Computed values

DFT (LDA) run on Ti6C5 (1 1 0) (C2/m, monoclinic), t_film = 13.1 Å finished: calculated band gap = 0.0 eV